Calculated properties

* face-centred cubic rhodium (111) surface carrying one tantalum adatom per surface cell, lateral cell area of 100 Å²: LAK + Boltzmann transport (remark: the same calculation in r2SCAN missed its lab check) 1 - p (0 for a specular surface) 0.844, Δρ·d per surface, thick-film limit 4.37 μΩ cm nm, per-defect diffuse scattering cross section 19.0 Å², increase in ρt over the clean surface, normalized to 1 defect per nm² 0.98 μΩ cm nm
* annealed hcp Ru(0001) surface with 7.9 randomly deposited F atoms per nm², mean over 2 configurations, 101 Å² surface unit cell: LAK + Boltzmann transport (remark: the same calculation in r2SCAN missed its lab check) 1 - p (0 for a specular surface) 0.495, Δρ·d per surface, thick-film limit 3.55 μΩ cm nm
* Al-adsorbed NiAl(110) surface in the CsCl structure, 1 Al atom per cell, lateral cell area of 93 Å²: LAK + Boltzmann transport (remark: the same calculation in r2SCAN missed its lab check on pure metals) 1 - p (0 for a specular surface) 0.464, resistivity size-effect coefficient per surface, Δρ × t, thick-film limit, average over current directions 6.46 μΩ cm nm, thickness-normalized surface resistivity contribution, Δρ·t per surface, thick film, [001] current direction 4.61 μΩ cm nm, thickness-normalized surface resistivity contribution, Δρ·t per surface, thick film, [1-10] current direction 8.31 μΩ cm nm, per-defect diffuse scattering cross section 22.1 Å², increase in ρt over the clean surface, normalized to 1 defect per nm² 3.08 μΩ cm nm
* Al-terminated θ-CuAl2(110) roughened by a compact island of about half a monolayer of its own atoms, cut with its top layer 1.35 Å above the next (Al) layer, termination variant 1, 163 Å² surface cell: LAK + Boltzmann transport (remark: the same calculation in r2SCAN missed its lab check on pure metals) 1 - p (0 for a specular surface) 0.850, resistivity size-effect coefficient per surface, Δρ × t, thick-film limit, average over current directions 11.43 μΩ cm nm, thickness-normalized surface resistivity contribution, Δρ·t per surface, thick film, [001] current direction 11.29 μΩ cm nm, thickness-normalized surface resistivity contribution, Δρ·t per surface, thick film, [1-10] current direction 11.57 μΩ cm nm
* C54 TiSi2(001) with 3.8 O atoms per nm², deposited at random and annealed, mean of 2 samples, 157 Å² surface cell, with a the shortest axis and c the longest: r2SCAN + Boltzmann transport (remark: this method missed its lab check on pure metals; the bare face reconstructs in this cell) 1 - p (0 for a specular surface) 0.748, resistivity size-effect coefficient per surface, Δρ × t, thick-film limit, average over current directions 12.28 μΩ cm nm, thickness-normalized surface resistivity contribution, Δρ·t per surface, thick film, [100] current direction 13.33 μΩ cm nm, thickness-normalized surface resistivity contribution, Δρ·t per surface, thick film, [010] current direction 11.23 μΩ cm nm
* fcc Al(100) with one adsorbed H atom per cell, 128 Å² surface cell: r2SCAN + Boltzmann transport (remark: this method missed its lab check) 1 - p (0 for a specular surface) 0.170, Δρ·d per surface, thick-film limit 1.92 μΩ cm nm, per-defect diffuse scattering cross section 12.3 Å², increase in ρt over the clean surface, normalized to 1 defect per nm² 1.39 μΩ cm nm
* bcc W(110) with one adsorbed W atom per cell, lateral cell area of 114 Å²: LAK + Boltzmann transport (remark: the same calculation in r2SCAN missed its lab check) 1 - p (0 for a specular surface) 0.368, resistivity size-effect coefficient per surface, Δρ × t, thick-film limit, average over current directions 6.00 μΩ cm nm, thickness-normalized surface resistivity contribution, Δρ·t per surface, thick film, [001] current direction 7.77 μΩ cm nm, thickness-normalized surface resistivity contribution, Δρ·t per surface, thick film, [1-10] current direction 4.23 μΩ cm nm, per-defect diffuse scattering cross section 38.6 Å², increase in ρt over the clean surface, normalized to 1 defect per nm² 6.30 μΩ cm nm
* CsCl-type ScAl(110) with one adsorbed N atom per cell, 128 Å² surface cell: LAK + Boltzmann transport (remark: the same calculation in r2SCAN missed its lab check on pure metals; the bare face reconstructs in this cell) 1 - p (0 for a specular surface) 0.175, resistivity size-effect coefficient per surface, Δρ × t, thick-film limit, average over current directions 6.72 μΩ cm nm, thickness-normalized surface resistivity contribution, Δρ·t per surface, thick film, [001] current direction 7.47 μΩ cm nm, thickness-normalized surface resistivity contribution, Δρ·t per surface, thick film, [1-10] current direction 5.98 μΩ cm nm, per-defect diffuse scattering cross section 17.4 Å², increase in ρt over the clean surface, normalized to 1 defect per nm² 6.71 μΩ cm nm
* CsCl-type RuAl(110) with one adsorbed H atom per cell, 101 Å² surface cell: PBEsol + Boltzmann transport (remark: the same calculation in r2SCAN missed its lab check on pure metals) 1 - p (0 for a specular surface) 0.469, resistivity size-effect coefficient per surface, Δρ × t, thick-film limit, average over current directions 5.10 μΩ cm nm, thickness-normalized surface resistivity contribution, Δρ·t per surface, thick film, [001] current direction 0.79 μΩ cm nm, thickness-normalized surface resistivity contribution, Δρ·t per surface, thick film, [1-10] current direction 9.42 μΩ cm nm, per-defect diffuse scattering cross section 5.0 Å², increase in ρt over the clean surface, normalized to 1 defect per nm² 0.54 μΩ cm nm
* pristine Al-terminated (101) surface of Os2Al3-type Ru2Al3, cut with its top layer 0.58 Å above the next (Al) layer, termination variant 1, primitive surface cell: PBEsol + Boltzmann transport (remark: the same calculation in r2SCAN missed its lab check on pure metals) 1 - p (0 for a specular surface) 1.020, resistivity size-effect coefficient per surface, Δρ × t, thick-film limit, average over current directions 44.48 μΩ cm nm, thickness-normalized surface resistivity contribution, Δρ·t per surface, thick film, [010] current direction 6.18 μΩ cm nm, thickness-normalized surface resistivity contribution, Δρ·t per surface, thick film, [10-1] current direction 82.78 μΩ cm nm, drift-momentum loss fraction 1 − p on electron scattering, as calculated before relaxation (specular = 0) 1.019, slope of film resistivity versus inverse thickness per surface, thick-film limit, if surface scattering were fully diffuse 43.61 μΩ cm nm
* Ta-adsorbed RhAl(110) surface in the CsCl structure, 1 Ta atom per cell, lateral cell area of 100 Å²: PBEsol + Boltzmann transport (remark: the same calculation in r2SCAN missed its lab check on pure metals; a wider cell would probably scatter more) 1 - p (0 for a specular surface) 0.337, resistivity size-effect coefficient per surface, Δρ × t, thick-film limit, average over current directions 9.34 μΩ cm nm, thickness-normalized surface resistivity contribution, Δρ·t per surface, thick film, [001] current direction 12.32 μΩ cm nm, thickness-normalized surface resistivity contribution, Δρ·t per surface, thick film, [1-10] current direction 6.36 μΩ cm nm, per-defect diffuse scattering cross section 23.6 Å², increase in ρt over the clean surface, normalized to 1 defect per nm² 6.54 μΩ cm nm
* Al/Sc-terminated L12 Al3Sc(210) with a flat, clean surface, p(1×1) cell: PBEsol + Boltzmann transport (remark: the same calculation in r2SCAN missed its lab check on pure metals) 1 - p (0 for a specular surface) 0.632, resistivity size-effect coefficient per surface, Δρ × t, thick-film limit, average over current directions 16.14 μΩ cm nm, thickness-normalized surface resistivity contribution, Δρ·t per surface, thick film, [001] current direction 13.49 μΩ cm nm, thickness-normalized surface resistivity contribution, Δρ·t per surface, thick film, [1-20] current direction 18.82 μΩ cm nm, drift-momentum loss fraction 1 − p on electron scattering, as calculated before relaxation (specular = 0) 0.632, slope of film resistivity versus inverse thickness per surface, thick-film limit, if surface scattering were fully diffuse 25.53 μΩ cm nm
* fcc Ir(310) with a flat, clean surface, primitive surface cell: LAK + Boltzmann transport (remark: the same calculation in r2SCAN missed its lab check) 1 - p (0 for a specular surface) 0.808, resistivity size-effect coefficient per surface, Δρ × t, thick-film limit, average over current directions 6.12 μΩ cm nm, thickness-normalized surface resistivity contribution, Δρ·t per surface, thick film, [001] current direction 6.06 μΩ cm nm, thickness-normalized surface resistivity contribution, Δρ·t per surface, thick film, [1-30] current direction 6.17 μΩ cm nm, drift-momentum loss fraction 1 − p on electron scattering, as calculated before relaxation (specular = 0) 0.779, slope of film resistivity versus inverse thickness per surface, thick-film limit, if surface scattering were fully diffuse 7.57 μΩ cm nm
* fcc Cu(100) capped with a thin melt-quenched TaN layer, layer atom density 45 per nm², sample mean (N = 2), simulation cell area 102 Å²: LAK + Boltzmann transport (remark: the same calculation in r2SCAN missed its lab check; a learned potential made the layer) 1 - p (0 for a specular surface) 1.022, Δρ·d per surface, thick-film limit 11.66 μΩ cm nm
* pristine Ir-terminated (101) surface of MnP-type IrSi, as-cut d12 = 0.21 Å, second layer (Si), 1x1 surface unit cell: r2SCAN + Boltzmann transport (remark: this method missed its lab check on pure metals) 1 - p (0 for a specular surface) 0.625, resistivity size-effect coefficient per surface, Δρ × t, thick-film limit, average over current directions 20.79 μΩ cm nm, thickness-normalized surface resistivity contribution, Δρ·t per surface, thick film, [010] current direction 0.63 μΩ cm nm, thickness-normalized surface resistivity contribution, Δρ·t per surface, thick film, [10-1] current direction 41.05 μΩ cm nm, drift-momentum loss fraction 1 − p on electron scattering, as calculated before relaxation (specular = 0) 0.629, slope of film resistivity versus inverse thickness per surface, thick-film limit, if surface scattering were fully diffuse 33.29 μΩ cm nm
* MoSi2 (C11b) (101) plane, Si-terminated, no roughness or adsorbates, as-cut d12 = 0.99 Å, second layer (Mo), 1x1 surface unit cell: PBEsol + Boltzmann transport (remark: the same calculation in r2SCAN missed its lab check on pure metals) 1 - p (0 for a specular surface) 0.534, resistivity size-effect coefficient per surface, Δρ × t, thick-film limit, average over current directions 55.68 μΩ cm nm, thickness-normalized surface resistivity contribution, Δρ·t per surface, thick film, [010] current direction 3.61 μΩ cm nm, thickness-normalized surface resistivity contribution, Δρ·t per surface, thick film, [10-1] current direction 108.45 μΩ cm nm, drift-momentum loss fraction 1 − p on electron scattering, as calculated before relaxation (specular = 0) 0.535, slope of film resistivity versus inverse thickness per surface, thick-film limit, if surface scattering were fully diffuse 104.26 μΩ cm nm
* fcc Ir(111) capped with a thin melt-quenched SiO2 layer, layer atom density 38 per nm², sample mean (N = 2), simulation cell area 102 Å²: LAK + Boltzmann transport (remark: the same calculation in r2SCAN missed its lab check; a learned potential made the layer) 1 - p (0 for a specular surface) 0.845, Δρ·d per surface, thick-film limit 5.00 μΩ cm nm
* Al/Nb-terminated D022 Al3Nb(001) with a flat, clean surface, p(1×1) cell: r2SCAN + Boltzmann transport (remark: this method missed its lab check on pure metals) 1 - p (0 for a specular surface) 0.011, Δρ·d per surface, thick-film limit 1.41 μΩ cm nm, drift-momentum loss fraction 1 − p on electron scattering, as calculated before relaxation (specular = 0) 0.020, slope of film resistivity versus inverse thickness per surface, thick-film limit, if surface scattering were fully diffuse 123.21 μΩ cm nm
* CsCl-type IrAl(110) with one adsorbed O atom per cell, 101 Å² surface cell: r2SCAN + Boltzmann transport (remark: this method missed its lab check on pure metals; a wider cell would probably scatter more) 1 - p (0 for a specular surface) 0.347, resistivity size-effect coefficient per surface, Δρ × t, thick-film limit, average over current directions 15.08 μΩ cm nm, thickness-normalized surface resistivity contribution, Δρ·t per surface, thick film, [001] current direction 8.17 μΩ cm nm, thickness-normalized surface resistivity contribution, Δρ·t per surface, thick film, [1-10] current direction 21.78 μΩ cm nm, per-defect diffuse scattering cross section 10.0 Å², increase in ρt over the clean surface, normalized to 1 defect per nm² 4.35 μΩ cm nm
* fcc Cu(110) with an ordered adlayer of one H atom per primitive surface cell, primitive surface cell: r2SCAN + Boltzmann transport (remark: this method missed its lab check; the layer's order was imposed; the layer has no moiré or disorder to scatter from) 1 - p (0 for a specular surface) 0.551, resistivity size-effect coefficient per surface, Δρ × t, thick-film limit, average over current directions 7.25 μΩ cm nm, thickness-normalized surface resistivity contribution, Δρ·t per surface, thick film, [1-10] current direction 5.03 μΩ cm nm, thickness-normalized surface resistivity contribution, Δρ·t per surface, thick film, [001] current direction 9.48 μΩ cm nm
* C40 NbSi2(0001) with a flat, clean surface, primitive surface cell: LAK + Boltzmann transport (remark: the same calculation in r2SCAN missed its lab check on pure metals) 1 - p (0 for a specular surface) 0.128, resistivity size-effect coefficient per surface, Δρ × t, thick-film limit, average over current directions 3.65 μΩ cm nm, product of film thickness and extra resistivity from each surface of a thick film, along the less resistive of two surface axes at right angles 3.04 μΩ cm nm, surface-scattering resistivity contribution times thickness, per surface of a thick film, with current along the more resistive of two perpendicular in-plane directions 4.26 μΩ cm nm, drift-momentum loss fraction 1 − p on electron scattering, as calculated before relaxation (specular = 0) 0.135, slope of film resistivity versus inverse thickness per surface, thick-film limit, if surface scattering were fully diffuse 28.45 μΩ cm nm
* Si-terminated fluorite CoSi2(111) under a thin melt-quenched Al2O3 layer, layer of 51 atoms per nm², mean of 2 samples, cut with its top layer 0.77 Å above the next (Co) layer, 147 Å² surface cell: LAK + Boltzmann transport (remark: the same calculation in r2SCAN missed its lab check on pure metals; a learned potential made the layer) 1 - p (0 for a specular surface) 0.829, Δρ·d per surface, thick-film limit 15.79 μΩ cm nm
* Si-terminated fluorite NiSi2(111) under a thin melt-quenched TaN layer, 44 overlayer atoms per nm² in a surface cell of 151 Å², substrate cut with the next (Ni) layer 0.78 Å below its top layer, 2 samples averaged: LAK + Boltzmann transport (remark: the same calculation in r2SCAN missed its lab check on pure metals; a learned potential made the layer) 1 - p (0 for a specular surface) 0.802, Δρ·d per surface, thick-film limit 25.11 μΩ cm nm
* Al-terminated CsCl-type NiAl(100) under a thin melt-quenched SiC layer, layer atom density 44 per nm², sample mean (N = 2), simulation cell area 131 Å²: PBEsol + Boltzmann transport (remark: the same calculation in r2SCAN missed its lab check on pure metals; a learned potential made the layer) 1 - p (0 for a specular surface) 0.716, Δρ·d per surface, thick-film limit 8.21 μΩ cm nm
* Al/Ni-terminated Cmmm Ni5Al3(110) with a flat, clean surface, primitive surface cell, with the a axis shorter than b: r2SCAN + Boltzmann transport (remark: this method missed its lab check on pure metals) 1 - p (0 for a specular surface) 0.915, resistivity size-effect coefficient per surface, Δρ × t, thick-film limit, average over current directions 21.87 μΩ cm nm, thickness-normalized surface resistivity contribution, Δρ·t per surface, thick film, [001] current direction 16.07 μΩ cm nm, thickness-normalized surface resistivity contribution, Δρ·t per surface, thick film, [1-10] current direction 27.78 μΩ cm nm, drift-momentum loss fraction 1 − p on electron scattering, as calculated before relaxation (specular = 0) 0.895, slope of film resistivity versus inverse thickness per surface, thick-film limit, if surface scattering were fully diffuse 23.91 μΩ cm nm
* pristine Hf-terminated (110) surface of CuAl2-type Hf2Si, as-cut d12 = 0.87 Å, second layer (Si), 1x1 surface unit cell: LAK + Boltzmann transport (remark: the same calculation in r2SCAN missed its lab check on pure metals) 1 - p (0 for a specular surface) 0.270, resistivity size-effect coefficient per surface, Δρ × t, thick-film limit, average over current directions 9.21 μΩ cm nm, thickness-normalized surface resistivity contribution, Δρ·t per surface, thick film, [001] current direction 5.61 μΩ cm nm, thickness-normalized surface resistivity contribution, Δρ·t per surface, thick film, [1-10] current direction 12.88 μΩ cm nm, drift-momentum loss fraction 1 − p on electron scattering, as calculated before relaxation (specular = 0) 0.241, slope of film resistivity versus inverse thickness per surface, thick-film limit, if surface scattering were fully diffuse 34.17 μΩ cm nm
* (100) face of bcc molybdenum carrying 8.2 F atoms/nm² annealed from a random as-deposited configuration, mean over 2 configurations, 159 Å² surface unit cell: LAK + Boltzmann transport (remark: the same calculation in r2SCAN missed its lab check; the bare face reconstructs in this cell) 1 - p (0 for a specular surface) 0.772, Δρ·d per surface, thick-film limit 10.39 μΩ cm nm
* Al/Pd-terminated B20 PdAl(210) with a flat, clean surface, cut with its top layer 0.21 Å above the next (Al/Pd) layer, primitive surface cell: r2SCAN + Boltzmann transport (remark: this method missed its lab check on pure metals; leaves out conduction by topological surface states) 1 - p (0 for a specular surface) 0.637, resistivity size-effect coefficient per surface, Δρ × t, thick-film limit, average over current directions 21.73 μΩ cm nm, thickness-normalized surface resistivity contribution, Δρ·t per surface, thick film, [001] current direction 18.91 μΩ cm nm, thickness-normalized surface resistivity contribution, Δρ·t per surface, thick film, [1-20] current direction 24.61 μΩ cm nm, drift-momentum loss fraction 1 − p on electron scattering, as calculated before relaxation (specular = 0) 0.651, slope of film resistivity versus inverse thickness per surface, thick-film limit, if surface scattering were fully diffuse 34.12 μΩ cm nm
* D022 Al3Hf(112) under a thin melt-quenched Al2O3 layer, layer atom density 52 per nm², sample mean (N = 2), simulation cell area 116 Å²: LAK + Boltzmann transport (remark: the same calculation in r2SCAN missed its lab check on pure metals; a learned potential made the layer) 1 - p (0 for a specular surface) 0.861, resistivity size-effect coefficient per surface, Δρ × t, thick-film limit, average over current directions 22.76 μΩ cm nm, thickness-normalized surface resistivity contribution, Δρ·t per surface, thick film, [11-1] current direction 26.21 μΩ cm nm, thickness-normalized surface resistivity contribution, Δρ·t per surface, thick film, [1-10] current direction 19.30 μΩ cm nm
* Al-terminated θ-CuAl2(110) under a thin melt-quenched TaN layer, layer of 44 atoms per nm², mean of 2 samples, cut with its top layer 1.35 Å above the next (Al) layer, termination variant 1, 163 Å² surface cell: LAK + Boltzmann transport (remark: the same calculation in r2SCAN missed its lab check on pure metals; a learned potential made the layer) 1 - p (0 for a specular surface) 0.821, resistivity size-effect coefficient per surface, Δρ × t, thick-film limit, average over current directions 11.04 μΩ cm nm, thickness-normalized surface resistivity contribution, Δρ·t per surface, thick film, [001] current direction 10.31 μΩ cm nm, thickness-normalized surface resistivity contribution, Δρ·t per surface, thick film, [1-10] current direction 11.76 μΩ cm nm
* CsCl-type OsSi(110) with a flat, clean surface, primitive surface cell: PBEsol+SOC + Boltzmann transport (remark: the same calculation in r2SCAN missed its lab check on pure metals) 1 - p (0 for a specular surface) 0.386, resistivity size-effect coefficient per surface, Δρ × t, thick-film limit, average over current directions 15.46 μΩ cm nm, thickness-normalized surface resistivity contribution, Δρ·t per surface, thick film, [001] current direction 17.74 μΩ cm nm, thickness-normalized surface resistivity contribution, Δρ·t per surface, thick film, [1-10] current direction 13.18 μΩ cm nm, drift-momentum loss fraction 1 − p on electron scattering, as calculated before relaxation (specular = 0) 0.378, slope of film resistivity versus inverse thickness per surface, thick-film limit, if surface scattering were fully diffuse 40.08 μΩ cm nm
* fcc Ir(100) under a thin melt-quenched TaN layer, layer of 44 atoms per nm², mean of 2 samples, 118 Å² surface cell: r2SCAN + Boltzmann transport (remark: this method missed its lab check; a learned potential made the layer) 1 - p (0 for a specular surface) 0.752, Δρ·d per surface, thick-film limit 5.57 μΩ cm nm